compound	system	functional	remark	result
the reaction Ir(hfac)(CO)2* → Ir(hfac)(CO)* + CO* on Ir(211) precovered with 5.5 CH3 per nm²	1.82 nm² cell, hfac: hexafluoroacetylacetonate	optB88-vdW//rev-vdW-DF2	the same calculation in rev-vdW-DF2 missed its lab check on clean surfaces' barriers; the saddle has no imaginary mode on a rigid slab	forward activation barrier from the adsorbed reactant 0.00 eV; transition-state energy relative to the gas-phase reactant -2.71 eV; ΔETS relative to the clean surface (gas-phase reference for both) 1.40 eV
elementary step AlCl3* → AlCl2* + Cl* on Al3Sc(111) (Al/Sc termination, Br precoverage 7.7 nm⁻²)	periodic surface cell of 1.16 square nanometres	rev-vdW-DF2	this method missed its lab check on clean surfaces' barriers; the saddle has no imaginary mode on a rigid slab	forward activation barrier from the adsorbed reactant 1.18 eV; transition-state energy relative to the gas-phase reactant 0.57 eV
the reaction CH3CH(CH3)OH* → CH3CH(CH2)OH* + H* on Ru(0001) precovered with 1.3 hfac per nm²	1.59 nm² cell, hfac: hexafluoroacetylacetonate	optB88-vdW//rev-vdW-DF2	the same calculation in rev-vdW-DF2 missed its lab check on clean surfaces' barriers	forward activation barrier from the adsorbed reactant 0.71 eV
the reaction CF3CHCHC(CF3)O* → CF3CCHC(CF3)O* + H* on Al/Cu-terminated θ-CuAl2(101)	-	optB88-vdW//rev-vdW-DF2	the same calculation in rev-vdW-DF2 missed its lab check; the surface itself rearranges	forward activation barrier from the adsorbed reactant 1.38 eV
CHC* → C2* + H* on Ru/Si-terminated CsCl-type RuSi(110) with 14.4 Si/nm² preadsorbed	periodic surface cell of 0.97 square nanometres	RPBE//rev-vdW-DF2	an adsorbed state may be short-lived; the barrier may be too high, as the path starts above the reactants' lowest state; the surface itself rearranges	forward activation barrier from the adsorbed reactant 1.95 eV
reaction Co(tmeda)Cl2* → Co(tmeda)Cl* + Cl* on Si-terminated CoSi2(111)	tmeda: tetramethylethylenediamine	RPBE//rev-vdW-DF2	-	forward activation barrier from the adsorbed reactant 0.07 eV; transition-state energy relative to the gas-phase reactant -0.23 eV
AlH(CH3)2Cl_ads → AlH(CH3)2_ads + Cl_ads on aluminum-terminated Ni2Al3(10-11)	-	optB88-vdW//rev-vdW-DF2	the same calculation in rev-vdW-DF2 missed its lab check; an earlier saddle may be higher	forward activation barrier from the adsorbed reactant 0.16 eV
surface reaction cyclo[CCHCH2CH2CHCHCH2CH](ads) → cyclo[CCH2CH2CHCCHCH2CH](ads) + H(ads) on Pt(111)	-	r2SCAN+rVV10//rev-vdW-DF2	the same calculation in rev-vdW-DF2 missed its lab check	forward activation barrier from the adsorbed reactant 0.47 eV